We ran PBEsol on RuO2 in P42/mnm (at 3 GPa) and found that its lowest Γ-point phonon frequency excluding acoustic modes (imaginary reported as negative) is 173.3 cm^-1.
When AuInSn in Cm (+2% biaxial strain in the (001) plane) is calculated with MACE-MPA-0 (machine-learned potential), the strain-induced change in total energy is 4.534 meV/atom and the mean in-plane stress (negative in compression) is 1.383 GPa.
We ran HSE06 on a sheet of Sb2Te3 and found that its E_vac − E_VBM is 5.0 eV.
When trigonal Pb2Si6CGe7 in P3m1, #156 is calculated with PBEsol, the cell volume per atom is 22 Å³/atom.